Task: estimate the r2SCAN+rVV10 result for the band of the rock of CH3 bonded to Si (mixed with the Si-N stretch of NH2 bonded to Si; the highest in wavenumber of 3 such; 3 modes per cell) at the reacting site after the step N-H* + SiMe3Cl → N-SiMe3* + HCl on β-Si3N4(0001) functionalized with NH2 at 6.0/nm² and NH at 6.0/nm² (cell area 1.5 nm²) (remark: the product may have lower forms).
Answer: portion of the band attributable to the stated motion 59 %

Q: What does r2SCAN+rVV10 give for the band of the antisymmetric deformation of CH3 bonded to C (mixed with the scissor of CH2 bonded to C and N; antisymmetric deformation of CH3 bonded to N; 8 modes per cell) at the reacting site after the step Si-H* + Hf(NEtMe)4 → Si-Hf(NEtMe)3* + HNEtMe on Si0.5Ge0.5(100)-(2×1):H (one H bonded to each dimer atom) (cell area 1.2 nm²) (remark: one random arrangement of the alloy; the product may have lower forms)?
A: The portion of the band attributable to the stated motion is 56 %.

Q: What does r2SCAN+rVV10 give for the band of the skeletal bend at N bonded to two C, Hf and N (mixed with the skeletal bend at Hf bonded to two Cl, two N and two O; 2 modes per cell) at the reacting site after the step O-HfCl3* + Me2NNH2 → O-HfCl2(NHNMe2)* + HCl (earlier: HfCl4 binds at O-H and loses Cl as HCl) on (101)-oriented alpha-cristobalite SiO2 with 4.9 Q3 Si-OH surface sites per nm² (cell area 1.6 nm²) (remark: the product may have lower forms)?
A: The portion of the band attributable to the stated motion is 52 %.

Q: What does r2SCAN+rVV10 give for the band of the torsion of OH2 bonded to Al (mixed with the Al-O stretch of OH bonded to Al; one mode per cell) on AlN(0001), with OH on three in four of the top Al atoms and H2O on the rest (1.0 nm² cell) (remark: the slab has an unscreened polarization field; noisy force constants)?
A: The portion of the band attributable to the stated motion is 36 %.